formula	symmetry	case	method	remark	result
Mg2Th	Fd-3m	neutral Mg-on-Th antisite, 24-atom cell	r²SCAN+SOC	-	density of states within about 0.4 eV of the Fermi level 0.883 states/eV per atom
cubic BaBi3	Pm-3m	(111) slab, film thickness 8.8 Å	HSE06	-	work function 3.41 eV
thortveitite-type Sc2Ge2O7	-	-	GW (G₀W₀@r²SCAN)	-	calculated widest gap near the Fermi level 6.845 eV; calculated gap between filled and empty levels 6.845 eV
rhombohedral Cs2SnHgBr6	R-3	(11-20) slab, film thickness 12.0 Å	r2SCAN	-	calculated smallest direct gap 1.590 eV
Ca2Au2Zn	-	film, in (100) orientation,, approximately 11 Å thick, indexed in the unit cell of the ordered structure	r2SCAN	-	work function 2.79 eV
orthorhombic HfSnS2Te2	Imma	arsenic substituting for tellurium (As_Te), substituted fraction x = 1/8	rev-vdW-DF2	-	substitution energy 1.07 eV
trigonal LaCuS2	P3m1	(11-20) slab, film thickness 8.1 Å	TASK	-	ionization potential 3.68 eV
orthorhombic AgCu5	Cmmm	(010) slab, film thickness 10.9 Å	r2SCAN	doubtful	density of states within about 0.2 eV of the Fermi level 0.264 states/eV per atom
rhombohedral Cd3Zn5Se4Te4	R3m	-	vdW-DF-cx	doubtful: it includes the strain energy of another functional's geometry	energy of formation -0.40 eV per atom
monoclinic CuAg5As2S8	C2	-	r2SCAN	-	density 4.816 g/cm³; mean distance to the nearest neighbour 2.312 Å; lattice constant a 8.074 Å; lattice constant b 10.68 Å; lattice constant c 8.070 Å; β of the conventional cell 90.06 °
YAg2In	Fm-3m	(110) surface, 9.7 Å film	HSE06	doubtful: it includes the strain energy of another functional's geometry	surface energy 1.11 J/m²
trigonal HfZr2S4Se2	P-3m1	-	MN12-SX	-	calculated widest gap near the Fermi level 1.473 eV; calculated gap between filled and empty levels 1.473 eV
CaHf3Pd12	P4/mmm	W substituting for Hf (site 1 of 2), 1 in 6	r2SCAN	-	density of states within about 0.4 eV of the Fermi level 0.286 states/eV per atom
orthorhombic Mn5Fe2Ni3	Cmmm	(110) slab, film thickness 6.9 Å	HSE06	-	calculated band gap 0.00 eV
tetragonal LaTi2Ga4	I4/mmm	(100) slab, film thickness 6.8 Å	HISS	-	calculated band gap 0.00 eV
tetragonal MnPt4PdAs	P4/mmm	rhenium substituting for manganese (Re_Mn), substituted fraction x = 1/4	r2SCAN	-	density of states within about 0.4 eV of the Fermi level 0.377 states/eV per atom; spin polarisation near the Fermi level 29.33 %; net spin moment of the cell 16.55 μB; largest spin moment on one atom 4.356 μB
monoclinic CoTaNbSe6	Cm	-	r²SCAN+rVV10	-	mean distance from Ta to its 7 nearest neighbours 2.626 Å; mean distance from Nb to its 7 nearest neighbours 2.631 Å
tetragonal Ni2HfGe2	I4/mmm	(100) slab, film thickness 7.6 Å	HSE06	doubtful: it includes the strain energy of another functional's geometry	surface energy 2.04 J/m²
orthorhombic LaTiO3	Pnma	(100) surface, 8.4 Å film	r2SCAN	-	work function 2.72 eV
ScTiO	P4/nmm	(110) surface, 8.9 Å film	PBEsol	-	calculated band gap 0.00 eV
Sn2Zr3Se8	C2/m	-	HSE06	-	volume 28.7 Å³ per atom
tetragonal Ca6RuO8	I4/mmm	neutral oxygen vacancy (V_O) (5-fold site), pure-element reservoirs, 30-atom supercell	PBEsol	-	defect formation energy 4.79 eV
orthorhombic YIrGa	Pnma	(001) slab, film thickness 7.7 Å	HSE06	-	calculated band gap 0.00 eV
tetragonal V6MnCo	P4/mmm	gallium substituting for cobalt (Ga_Co), substituted fraction x = 1/4	v2-sregTM	-	density of states within about 0.4 eV of the Fermi level 0.993 states/eV per atom